DFT results

1. Zn2AuInO4 (R-3m): HSE calculated bandgap 1.19 eV